Computed values

According to GAM, Zn25Fe2Se27 (I-4m2, #119) (middle pair) has a calculated energy gap between occupied and unoccupied states of 0.000 eV.